Relaxed structures from a DFT study of interstitial H at the As core of the perfect 60° dislocation in GaAs (F-43m)

They can include metastable forms and reference structures, such as a clean host or a free molecule. Learned potentials proposed many of the starting structures, and made any amorphous part.

The defect in the dipole's cell (As288Ga288H, net moment 1 μB), relaxed in r2SCAN:
577
Lattice="18.9511 -19.7375 -0.8986 22.6495 19.7375 0.508 0 0 16.0337" pbc="T T T"
As 24.822 -0.432 -0.228
As 11.226 -0.822 -0.071
As 23.016 -3.708 0.009
Ga 18.346 -2.876 -0.003
Ga 25.323 -2.869 0.011
Ga 23.182 -6.17 0.14
As 16.108 -3.755 0.083
As 20.644 -16.856 0.208
Ga 23.019 -16.02 0.207
As 23.187 -13.555 0.235
As 25.606 -10.273 0.23
Ga 20.927 -9.451 0.221
As 20.874 -6.991 0.161
As 27.958 -6.919 0.206
Ga 16.27 -6.201 0.222
As 30.341 -3.434 0.184
Ga 16.123 -16.036 0.266
As 16.277 -13.582 0.325
Ga 25.55 -12.761 0.253
Ga 18.578 -12.74 0.264
As 18.623 -10.284 0.265
Ga 27.952 -9.435 0.273
Ga 30.301 -5.986 0.278
Ga 14.069 -9.49 0.385
As 14.014 -7.065 0.386
Ga 11.648 -3.198 0.397
As 11.785 -10.294 0.51
Ga 32.879 -2.737 0.496
Ga 9.463 -6.399 0.619
As 7.151 -7.061 0.724
As 9.434 -4.009 0.742
As 40.432 -0.434 0.661
As 33.514 -0.318 0.729
Ga 35.92 0.443 0.684
As 36.465 2.867 0.836
Ga 5.168 -2.858 0.877
Ga 1.197 0.446 1.047
Ga 32.136 3.964 1.009
Ga 34.443 7.036 0.96
As 5.703 -0.433 1.07
Ga 8.101 0.363 1.115
As 8.817 2.755 1.143
As 32.13 6.355 1.062
As 29.899 3.112 1.157
Ga 27.561 7.073 1.248
Ga 29.809 10.268 1.165
H 10.932 -0.267 1.309
Ga 11.361 3.482 1.307
As 11.315 6.018 1.261
Ga 13.657 6.933 1.339
As 13.659 9.45 1.281
As 27.517 9.493 1.262
Ga 25.329 13.59 1.342
Ga 25.45 3.741 1.414
As 18.41 6.156 1.414
As 25.313 6.186 1.356
Ga 20.717 6.985 1.408
As 20.671 9.446 1.38
Ga 16.005 10.276 1.354
Ga 22.975 10.282 1.354
As 23.027 12.74 1.382
As 16.065 12.762 1.357
Ga 18.425 13.559 1.399
As 25.501 16.044 1.42
As 16.264 2.845 1.477
As 23.213 2.86 1.508
Ga 18.57 3.693 1.5
As 18.624 16.023 1.458
Ga 20.995 16.866 1.467
As 14.437 -0.527 1.577
Ga 16.686 0.4 1.666
Ga 23.621 0.421 1.734
As 21.364 -0.44 1.751
As 28.274 -0.357 1.775
As 19.521 -3.715 2.023
Ga 21.799 -2.88 1.984
Ga 30.277 0.893 2.049
As 26.605 -3.655 2.058
Ga 14.942 -2.934 2.061
Ga 28.953 -2.766 2.12
Ga 19.534 -16.02 2.221
Ga 22.037 -12.731 2.241
As 22.092 -10.266 2.227
Ga 24.422 -9.451 2.225
As 17.421 -7.013 2.227
As 24.389 -6.976 2.16
Ga 19.701 -6.171 2.157
Ga 26.716 -6.133 2.186
As 17.202 -16.882 2.257
As 19.709 -13.562 2.261
Ga 15.18 -12.734 2.344
As 29.119 -10.312 2.297
Ga 17.483 -9.461 2.275
As 31.477 -6.884 2.312
As 15.2 -10.299 2.373
Ga 12.872 -6.281 2.411
As 12.762 -3.858 2.414
Ga 10.639 -9.529 2.537
Ga 33.855 -6.119 2.457
As 34.02 -3.637 2.506
As 10.612 -7.127 2.597
Ga 36.453 -2.861 2.57
As 36.98 -0.432 2.678
Ga 39.356 0.421 2.675
Ga 6.069 -6.215 2.755
Ga 8.45 -3.105 2.803
Ga 32.573 0.722 2.775
As 6.151 -3.78 2.856
Ga 35.461 3.783 2.86
As 35.539 6.207 2.943
As 2.274 -0.412 3.043
As 33.171 3.08 2.981
As 9.031 -0.736 3.108
Ga 4.646 0.446 3.082
As 5.201 2.87 3.107
Ga 7.644 3.631 3.147
Ga 30.995 7.111 3.091
As 30.964 9.514 3.147
Ga 28.764 3.905 3.177
As 7.758 6.118 3.164
As 28.716 6.314 3.235
Ga 10.136 6.902 3.246
As 12.679 2.721 3.335
Ga 12.489 10.327 3.265
Ga 26.392 10.305 3.282
As 26.421 12.742 3.33
As 26.6 2.914 3.424
Ga 15.002 3.65 3.441
As 14.883 6.131 3.365
As 21.885 6.161 3.417
Ga 17.213 6.973 3.405
Ga 24.164 7.007 3.365
As 17.182 9.447 3.366
As 24.112 9.456 3.351
Ga 19.511 10.267 3.385
As 19.573 12.731 3.4
Ga 21.9 13.567 3.396
Ga 24.43 16.893 3.441
Ga 13.163 0.26 3.481
As 19.771 2.86 3.529
Ga 22.047 3.705 3.498
As 22.098 16.025 3.461
As 17.895 -0.442 3.72
Ga 20.161 0.414 3.713
Ga 27.046 0.496 3.728
As 24.821 -0.431 3.78
As 23.016 -3.707 4.018
Ga 18.339 -2.877 4.004
Ga 25.323 -2.868 4.019
Ga 23.182 -6.17 4.148
As 16.1 -3.749 4.092
As 20.645 -16.857 4.217
Ga 23.02 -16.021 4.217
As 23.188 -13.556 4.244
As 25.606 -10.273 4.239
Ga 20.927 -9.451 4.229
As 20.874 -6.99 4.17
As 27.958 -6.918 4.215
Ga 16.268 -6.194 4.229
As 30.341 -3.434 4.193
Ga 16.123 -16.036 4.275
As 16.277 -13.582 4.334
Ga 25.55 -12.761 4.264
Ga 18.578 -12.739 4.273
As 18.623 -10.283 4.274
Ga 27.952 -9.434 4.283
Ga 30.301 -5.985 4.286
Ga 14.069 -9.487 4.392
As 14.014 -7.063 4.397
Ga 11.636 -3.017 4.431
As 11.136 -0.641 4.392
As 11.785 -10.292 4.519
Ga 32.879 -2.737 4.505
Ga 9.471 -6.378 4.63
As 7.159 -7.052 4.734
As 40.433 -0.435 4.669
As 33.514 -0.317 4.738
Ga 35.92 0.443 4.692
As 9.469 -3.993 4.756
As 36.465 2.867 4.844
Ga 5.164 -2.856 4.888
Ga 32.136 3.964 5.018
Ga 34.443 7.037 4.969
As 5.709 -0.439 5.082
Ga 8.125 0.349 5.09
Ga 1.2 0.445 5.055
As 8.822 2.752 5.149
As 32.13 6.355 5.071
As 29.899 3.112 5.165
Ga 29.813 10.276 5.174
Ga 11.358 3.466 5.297
As 11.316 6.011 5.268
Ga 13.654 6.932 5.346
Ga 27.562 7.076 5.256
As 13.659 9.45 5.289
As 27.521 9.497 5.27
Ga 25.45 3.742 5.423
As 18.409 6.156 5.423
As 25.314 6.188 5.365
Ga 20.716 6.985 5.417
As 20.671 9.445 5.389
Ga 16.004 10.276 5.362
Ga 22.974 10.282 5.363
As 23.027 12.739 5.391
As 16.065 12.762 5.365
Ga 18.424 13.559 5.407
Ga 25.328 13.59 5.351
As 25.5 16.043 5.429
As 16.26 2.842 5.484
As 23.214 2.861 5.517
Ga 18.564 3.692 5.508
As 18.624 16.022 5.467
Ga 20.996 16.866 5.476
As 14.451 -0.534 5.573
Ga 16.684 0.397 5.681
Ga 23.619 0.421 5.741
As 21.361 -0.439 5.758
As 28.274 -0.356 5.784
As 19.519 -3.714 6.03
Ga 21.796 -2.879 5.992
As 26.605 -3.654 6.067
Ga 14.933 -2.928 6.08
Ga 28.953 -2.766 6.128
Ga 30.277 0.893 6.057
Ga 19.534 -16.02 6.229
Ga 22.037 -12.731 6.249
As 22.092 -10.266 6.236
Ga 24.422 -9.45 6.233
As 17.42 -7.011 6.234
As 24.389 -6.976 6.168
Ga 19.699 -6.169 6.165
Ga 26.716 -6.133 6.194
As 17.202 -16.883 6.265
As 19.709 -13.562 6.27
As 29.119 -10.314 6.305
Ga 17.482 -9.459 6.282
As 31.477 -6.884 6.321
Ga 15.18 -12.734 6.352
As 15.2 -10.298 6.38
Ga 12.868 -6.269 6.416
As 12.752 -3.854 6.403
Ga 10.638 -9.527 6.546
Ga 33.855 -6.119 6.465
As 34.02 -3.637 6.514
As 10.613 -7.126 6.605
Ga 36.453 -2.862 6.578
As 36.98 -0.432 6.686
Ga 39.356 0.421 6.682
Ga 6.071 -6.21 6.763
Ga 8.455 -3.094 6.802
Ga 32.573 0.722 6.783
As 6.156 -3.777 6.863
Ga 35.461 3.783 6.869
As 33.171 3.081 6.99
As 35.539 6.208 6.951
As 9.05 -0.729 7.101
As 2.273 -0.413 7.053
Ga 4.647 0.44 7.085
As 5.202 2.866 7.115
Ga 7.646 3.626 7.15
Ga 30.995 7.112 7.099
Ga 28.764 3.906 7.185
As 7.759 6.115 7.172
As 28.716 6.314 7.244
As 30.964 9.515 7.155
As 12.673 2.714 7.332
Ga 10.137 6.898 7.25
Ga 12.488 10.326 7.273
Ga 26.393 10.307 7.29
As 26.423 12.743 7.338
As 26.6 2.914 7.432
Ga 14.993 3.645 7.445
As 14.881 6.128 7.372
As 21.885 6.161 7.426
Ga 17.21 6.971 7.413
Ga 24.164 7.007 7.373
As 17.181 9.446 7.375
As 24.113 9.457 7.359
Ga 19.51 10.266 7.393
As 19.572 12.731 7.409
Ga 21.9 13.566 7.405
Ga 24.429 16.892 7.449
Ga 13.147 0.248 7.455
As 19.77 2.86 7.536
Ga 22.045 3.705 7.506
As 22.097 16.024 7.469
As 17.899 -0.442 7.73
Ga 20.161 0.414 7.724
Ga 27.046 0.496 7.736
As 24.821 -0.431 7.787
As 23.015 -3.707 8.025
Ga 18.338 -2.877 8.013
Ga 25.322 -2.868 8.027
As 16.101 -3.751 8.101
As 20.644 -16.857 8.225
Ga 23.02 -16.022 8.222
As 25.606 -10.274 8.247
Ga 20.926 -9.45 8.237
As 20.873 -6.99 8.177
As 27.958 -6.919 8.223
Ga 16.267 -6.193 8.238
Ga 23.181 -6.17 8.156
As 30.341 -3.434 8.201
Ga 16.123 -16.037 8.282
As 16.277 -13.583 8.34
As 23.188 -13.556 8.252
Ga 25.55 -12.762 8.27
Ga 18.578 -12.739 8.281
As 18.623 -10.282 8.282
Ga 27.952 -9.435 8.29
Ga 30.3 -5.985 8.295
Ga 14.068 -9.486 8.399
As 14.013 -7.063 8.4
Ga 11.644 -3.02 8.427
As 11.139 -0.646 8.403
As 11.785 -10.293 8.527
Ga 32.879 -2.737 8.513
Ga 9.471 -6.374 8.636
As 7.16 -7.052 8.741
As 40.431 -0.435 8.678
As 33.515 -0.318 8.746
Ga 35.921 0.443 8.701
As 9.471 -3.99 8.758
Ga 5.164 -2.856 8.892
As 36.465 2.867 8.852
Ga 32.136 3.964 9.026
Ga 34.443 7.038 8.977
As 5.71 -0.441 9.089
Ga 8.13 0.337 9.079
Ga 1.197 0.445 9.062
As 32.13 6.355 9.079
As 8.82 2.746 9.156
As 29.899 3.112 9.173
Ga 29.813 10.277 9.181
Ga 11.354 3.46 9.292
As 11.316 6.007 9.274
Ga 27.562 7.077 9.265
As 13.658 9.448 9.297
As 27.521 9.497 9.278
Ga 25.45 3.742 9.431
As 18.408 6.154 9.43
As 25.314 6.188 9.373
Ga 13.652 6.93 9.352
Ga 20.714 6.984 9.425
As 20.67 9.445 9.397
Ga 16.003 10.275 9.37
Ga 22.974 10.282 9.371
As 23.026 12.739 9.399
As 16.064 12.761 9.374
Ga 18.424 13.559 9.416
Ga 25.328 13.59 9.358
As 25.5 16.042 9.437
As 16.257 2.84 9.489
As 23.214 2.861 9.525
Ga 18.561 3.69 9.515
As 18.623 16.022 9.475
Ga 20.994 16.866 9.484
As 14.445 -0.538 9.575
Ga 16.677 0.393 9.687
As 21.365 -0.439 9.766
As 28.274 -0.356 9.792
Ga 23.622 0.421 9.75
As 19.519 -3.715 10.039
Ga 21.797 -2.879 10.001
As 26.605 -3.655 10.075
Ga 14.934 -2.926 10.087
Ga 28.952 -2.766 10.136
Ga 30.277 0.893 10.064
Ga 19.534 -16.02 10.237
As 22.091 -10.266 10.244
Ga 24.422 -9.451 10.241
As 17.42 -7.01 10.243
As 24.388 -6.976 10.177
Ga 19.699 -6.17 10.174
Ga 26.716 -6.133 10.202
As 17.201 -16.882 10.274
As 19.708 -13.562 10.278
Ga 22.037 -12.731 10.256
As 29.119 -10.316 10.314
Ga 17.482 -9.459 10.291
As 31.477 -6.885 10.329
Ga 15.181 -12.736 10.359
As 15.201 -10.301 10.385
Ga 12.87 -6.277 10.42
As 12.756 -3.864 10.401
Ga 33.855 -6.119 10.473
As 34.02 -3.637 10.523
Ga 10.638 -9.528 10.554
As 10.612 -7.128 10.611
Ga 36.453 -2.862 10.586
As 36.98 -0.432 10.695
Ga 39.356 0.421 10.691
Ga 6.069 -6.212 10.769
Ga 8.453 -3.1 10.801
Ga 32.573 0.722 10.791
As 6.153 -3.779 10.869
Ga 35.461 3.783 10.877
As 33.171 3.08 10.998
As 35.539 6.207 10.959
As 9.047 -0.733 11.107
As 2.27 -0.413 11.061
Ga 4.642 0.441 11.085
As 5.2 2.866 11.122
Ga 30.994 7.111 11.107
Ga 7.644 3.625 11.151
Ga 28.764 3.905 11.193
As 7.758 6.114 11.18
As 30.964 9.514 11.163
As 12.672 2.714 11.334
As 28.715 6.313 11.252
Ga 10.137 6.895 11.255
Ga 12.488 10.325 11.28
Ga 26.392 10.306 11.298
As 26.422 12.742 11.346
As 26.6 2.913 11.44
As 14.881 6.126 11.379
As 21.884 6.161 11.433
Ga 17.21 6.97 11.421
Ga 24.163 7.007 11.381
As 17.181 9.445 11.383
As 24.112 9.456 11.367
Ga 19.51 10.265 11.401
As 19.571 12.73 11.417
Ga 21.899 13.566 11.412
Ga 13.142 0.252 11.451
As 19.77 2.86 11.543
Ga 14.995 3.644 11.45
Ga 22.045 3.705 11.514
As 22.096 16.024 11.477
Ga 24.427 16.892 11.455
As 17.905 -0.444 11.732
Ga 20.166 0.414 11.731
Ga 27.046 0.496 11.745
As 24.821 -0.431 11.797
As 23.016 -3.707 12.034
Ga 18.339 -2.878 12.022
Ga 25.323 -2.868 12.036
As 16.099 -3.748 12.111
As 20.644 -16.857 12.233
Ga 23.019 -16.02 12.228
Ga 20.927 -9.451 12.246
As 20.873 -6.99 12.186
As 27.958 -6.919 12.231
Ga 16.268 -6.193 12.248
Ga 23.181 -6.17 12.165
As 30.341 -3.435 12.209
Ga 16.123 -16.036 12.291
As 23.187 -13.555 12.26
Ga 25.55 -12.763 12.277
Ga 18.578 -12.739 12.289
As 18.623 -10.283 12.29
As 25.606 -10.274 12.256
Ga 27.952 -9.436 12.298
Ga 30.3 -5.986 12.303
As 16.276 -13.581 12.35
Ga 14.071 -9.497 12.404
As 14.019 -7.075 12.4
Ga 11.646 -3.035 12.416
As 11.139 -0.66 12.398
As 11.785 -10.295 12.534
Ga 32.879 -2.737 12.521
Ga 9.47 -6.383 12.642
As 7.158 -7.055 12.748
As 40.432 -0.435 12.687
Ga 35.92 0.443 12.709
As 9.472 -3.996 12.758
As 33.514 -0.317 12.754
Ga 5.159 -2.859 12.894
As 36.465 2.867 12.861
Ga 32.136 3.963 13.034
Ga 34.442 7.036 12.985
As 5.698 -0.441 13.095
Ga 8.11 0.345 13.062
Ga 1.198 0.446 13.071
As 32.13 6.354 13.087
As 8.815 2.745 13.163
As 29.899 3.111 13.182
Ga 29.812 10.274 13.189
Ga 11.347 3.457 13.289
As 11.316 6.005 13.283
Ga 27.561 7.075 13.273
As 13.658 9.448 13.305
As 27.52 9.495 13.286
Ga 25.45 3.741 13.439
As 18.409 6.154 13.438
As 25.314 6.187 13.381
Ga 13.654 6.93 13.358
Ga 20.715 6.984 13.433
As 20.67 9.445 13.405
Ga 16.004 10.275 13.378
Ga 22.973 10.281 13.379
As 23.025 12.738 13.407
As 16.065 12.761 13.382
Ga 18.424 13.559 13.424
Ga 25.326 13.588 13.365
As 25.496 16.041 13.444
As 16.259 2.838 13.496
As 23.214 2.861 13.533
Ga 18.564 3.69 13.523
As 18.624 16.022 13.484
Ga 20.995 16.866 13.492
As 14.454 -0.535 13.578
Ga 16.692 0.39 13.687
As 21.363 -0.439 13.776
As 28.274 -0.357 13.8
Ga 23.621 0.421 13.759
As 19.521 -3.715 14.047
Ga 21.799 -2.88 14.009
As 26.605 -3.655 14.083
Ga 14.941 -2.926 14.105
Ga 28.953 -2.766 14.145
Ga 30.277 0.892 14.074
Ga 19.534 -16.02 14.246
Ga 24.422 -9.451 14.249
As 24.389 -6.976 14.185
Ga 19.7 -6.17 14.183
Ga 26.716 -6.134 14.211
As 17.201 -16.882 14.282
As 19.708 -13.562 14.286
Ga 22.037 -12.731 14.265
As 22.092 -10.266 14.252
As 29.119 -10.316 14.322
Ga 17.483 -9.461 14.299
As 17.421 -7.013 14.251
As 31.477 -6.885 14.337
Ga 15.18 -12.734 14.37
As 15.2 -10.299 14.398
Ga 12.877 -6.307 14.42
As 12.767 -3.895 14.386
Ga 33.855 -6.119 14.482
As 34.02 -3.637 14.531
Ga 10.636 -9.534 14.562
As 10.611 -7.133 14.619
Ga 36.453 -2.862 14.595
As 36.98 -0.432 14.703
Ga 39.356 0.421 14.7
Ga 6.065 -6.221 14.776
Ga 8.439 -3.133 14.797
Ga 32.573 0.722 14.8
As 6.139 -3.786 14.875
Ga 35.461 3.783 14.886
As 33.171 3.08 15.006
As 35.539 6.207 14.968
As 8.931 -0.734 15.129
As 2.271 -0.412 15.071
Ga 4.642 0.448 15.095
As 5.199 2.87 15.131
Ga 30.994 7.109 15.115
Ga 7.641 3.625 15.161
Ga 28.764 3.904 15.202
As 7.757 6.114 15.189
As 30.962 9.511 15.171
As 28.715 6.312 15.26
Ga 10.135 6.896 15.262
Ga 12.488 10.325 15.289
Ga 26.391 10.303 15.306
As 12.676 2.762 15.362
As 26.599 2.913 15.449
As 14.885 6.137 15.388
As 21.884 6.16 15.442
Ga 17.217 6.975 15.43
Ga 24.163 7.006 15.39
As 17.183 9.448 15.391
As 24.111 9.455 15.375
Ga 19.512 10.267 15.41
As 19.573 12.731 15.425
As 26.418 12.739 15.354
Ga 21.9 13.566 15.421
Ga 13.315 0.377 15.495
Ga 15.021 3.663 15.464
Ga 22.046 3.704 15.522
As 22.097 16.025 15.486
Ga 24.429 16.892 15.465
As 19.771 2.86 15.552
As 17.9 -0.443 15.744
Ga 20.164 0.414 15.741
Ga 27.046 0.496 15.753
